First-principles data

splitting of chemisorbed CH₃CH(CH₃)NCCH₃ into adsorbed CH₃C(CH₃)NCCH₃ and a hydrogen adatom on Al-terminated NiAl(100)
functional: optB88-vdW//rev-vdW-DF2
remark: not checked against measurements
reaction energy at infinite separation of the adsorbed species: 0.31 eV

amorphous InGaZnO₄ with a surface OH density of 6.9 nm⁻², band of the rock of CH3 bonded to Ga (2 modes per cell) at the reacting site after the step O-GaMe2* + H2O → O-GaMe(OH)* + CH4 (earlier: GaMe3 binds at O-H and loses Me as CH4), supercell cross-section 1.2 nm²
functional: rev-vdW-DF2
remark: such values missed their lab check in r2SCAN+rVV10; one small patch, and a learned potential made the glass; the product may have lower forms
harmonic band position averaged over modes with intensities as weights: 737 1/cm

zinc-blende GaAs (F-43m), B(Ga)-V(Ga) pair, charge 0, spin 3/2, about Cs symmetry, nucleus: B with 4 As at 2.13 to 2.16 Å, part of the defect, 2.13 Å from the atom with the most spin
functional: HSE06
remark: the ground state is unsure
boron-11 quadrupole coupling constant (QCC): -0.15 MHz
spin density integrated over the atom's Voronoi cell: 0.015 electrons
s-projected spin magnetization within the atom's PAW sphere: -0.001 electrons
site-projected net spin of p character (PAW sphere): -0.001 electrons

amorphous oxide of In and Zn in the atomic ratio 1:1, O atom (bonded to 1 In and 2 Zn; 3.44 Å from the defect) at an O vacancy (charge 0; the missing O was bonded to 1 In and 3 Zn; nearest metals In at 1.5 Å, Zn at 1.9 Å, Zn at 2.2 Å, Zn at 2.9 Å and Zn at 3.3 Å)
functional: r2SCAN
remark: not checked against measurements; a learned potential made the glass; with the core hole its sign may differ
initial-state oxygen 1s core-electron binding energy minus its mean value in the film without defects: -0.51 eV
O 1s binding energy shift without final-state effects, relative to the same atom in the absence of the defect: -0.04 eV

amorphous oxide of In and Ga in the atomic ratio 2:1, In atom (bonded to 5 O and 1 H; to 6 O without the defect; 2.21 Å from the defect) at an O vacancy holding one H (charge +1; as H on metal; the missing O was bonded to 2 In and 2 Ga; nearest metals Ga at 1.8 Å, In at 2.2 Å, Ga at 2.3 Å, In at 2.4 Å and Ga at 3.4 Å)
functional: LAK on r2SCAN geometries
remark: such values missed their lab check, which had only other elements; a learned potential made the glass; the structure isn't a minimum in HSE06
¹¹⁵In NMR quadrupolar coupling parameter C_Q: -185 MHz

gaseous TiCpMe3, name: (cyclopentadienyl)trimethyltitanium
functional: binary-encounter-Bethe (BEB) theory on G0W0 levels//ωB97X-D3(BJ)
remark: not checked against measurements
total electron-impact ionization cross section at 10 eV: 0.495 Å²
total electron-impact ionization cross section at 12 eV: 1.92 Å²
total electron-impact ionization cross section at 15 eV: 4.92 Å²
total electron-impact ionization cross section at 20 eV: 10.8 Å²
total electron-impact ionization cross section at 30 eV: 19.2 Å²
total electron-impact ionization cross section at 50 eV: 25.5 Å²

the reaction SiH3CH3* → SiH2CH3* + H* on Si-terminated tetragonal MoSi2(112) precovered with 16.9 F per nm², 1.24 nm² cell
functional: harmonic transition-state theory on RPBE//rev-vdW-DF2
remark: the surface itself rearranges; the layer rearranges into a higher form than its reference, and a lower one may exist; an adsorbed state may be short-lived; the layer has a lower arrangement that the search missed; may include a further rebuilding of the surface; only an estimate, as no saddle converged
300 °C reverse rate constant per site at unit coverages, log10(k/s⁻¹): 6.0

amorphous In-Ga oxide (In:Ga = 1:1), O atom (bonded to 1 In and 2 Ga; 3.78 Å from the defect) at interstitial H (charge -1; as H on metal; nearest metals In at 1.8 Å, In at 2.1 Å, Ga at 2.7 Å, In at 3.2 Å and Ga at 3.4 Å)
functional: LAK on r2SCAN geometries
remark: such values missed their lab check; a learned potential made the glass; usually not the lowest form at this charge; includes a lasting rearrangement of the glass
¹⁷O quadrupolar coupling constant C_Q: 5.06 MHz

Ti–N bond scission by HBr(aq) in the Ti(OH)₃-NHTi(OH)₃ cluster model of an oxidized Ti nitride surface, explicit solvation by 3 extra waters, 1 molar etchant in preassociated form, bond from metal to entering group formed first
functional: B3LYP-D4/C-PCM
remark: this method missed its lab check; rough, as its top isn't a saddle; the metal has fewer neighbors than in many solids, so may react far more easily than its film; the metal may hold too few waters; ωB97M-V's barriers on metals are below measured ones; forms with a further bridge, which can be much lower, were left out
Gibbs free energy increase at 25 °C between the two points that define the ωB97M-V barrier: 23.5 kJ mol⁻¹

an O vacancy near the interface of HfO2 on Ge(001), 1.1 Å into the amorphous HfO2 from interface 2, the lower (001) face of Ge against HfO2, at a site bonded to 1 Ge + 1 Hf
functional: HSE06
remark: one site in one model; this method missed its lab check
one third of the trace of the 73Ge hyperfine tensor A, atom with the most spin, charge state -1: -5.7 MHz

beta-Si₃N₄ (P6₃/m), C(Si)-Mg(Si) pair, charge -1, spin 1/2, about C1 symmetry, nucleus: Si with 4 N at 1.70 to 1.74 Å, 1.7 Å from the atom with the most spin
functional: DD-PBE0 on HSE06 geometries
remark: the isotropic part lacks core polarization
²⁹Si a_iso: 28.3 MHz
anisotropic part b of the silicon-29 hyperfine interaction (where A∥ = a + 2b): -0.79 MHz

hydroxylated (101) surface of α-cristobalite SiO₂, 4.9 OH nm⁻², all single silanols, reaction Sn-O-H* + HfCl4 → Sn-O-HfCl3* + HCl (next cycle's ligand exchange; following O-H* + SnCl4 → O-SnCl3* + HCl and then O-SnCl3* + H2O → O-SnCl2(OH)* + HCl and then O-SnCl2(OH)* + H2O → O-SnCl(OH)2* + HCl and then O-SnCl(OH)2* + H2O → O-Sn(OH)3* + HCl; the grafted Sn is bonded to one O and one OH of the surface), periodic surface cell, 1.63 nm²
functional: RPBE//r2SCAN+rVV10
remark: not checked against measurements; the starting surface has a lower form
adsorption energy before reaction (negative if bound): -0.66 eV

reaction AlBr* → Al* + Br* on Al-terminated D023-ZrAl3(110)
functional: harmonic transition-state theory on RPBE//rev-vdW-DF2
log10 of the forward rate coefficient in s⁻¹ at 200 °C: 9.1
log10 of the forward rate coefficient in s⁻¹ at 300 °C: 9.7
log10 of the forward rate coefficient in s⁻¹ at 400 °C: 10.1
300 °C reverse rate constant per site at unit coverages, log10(k/s⁻¹): 7.0
log10 of the reactive sticking coefficient at 300 °C: 0.0

gaseous PtHMe3, name: hydridotrimethylplatinum
functional: binary-encounter-Bethe (BEB) theory on G0W0 levels//ωB97X-D3(BJ)
remark: not checked against measurements
total electron-impact ionization cross section at 70 eV: 18.0 Å²
total electron-impact ionization cross section at 100 eV: 17.3 Å²
total electron-impact ionization cross section at 200 eV: 13.6 Å²
total electron-impact ionization cross section at 500 eV: 7.96 Å²
total electron-impact ionization cross section at 1000 eV: 4.82 Å²

SiHCl₃* dissociation to SiCl₃* + H* on the (110) face of Si-terminated Mo₃Si carrying 3.0 CO per nm², cell cross-section 1.35 nm^2
functional: r2SCAN+rVV10//rev-vdW-DF2
remark: the same calculation in rev-vdW-DF2 missed its lab check on clean surfaces' barriers
Ea from the adsorbed reactant: 0.08 eV

a free-standing (101) film of 6 cation layers cut from tetragonal (P42/nmc) Hf0.5Zr0.5O2, indexed on a 3.6 × 3.6 × 5.2 Å cell, Hf and Zr in alternate planes, with 2 H2O taken up on each face, doped with 2 La for Hf and 1 O vacancy per 45 Å² cell, dopants in the second cation layer at the face with the higher vacuum level before doping
functional: LDA on r2SCAN+rVV10 geometries
remark: not checked against measurements
energy to incorporate lanthanum from hexagonal La₂O₃ while expelling monoclinic HfO₂: -0.343 eV per La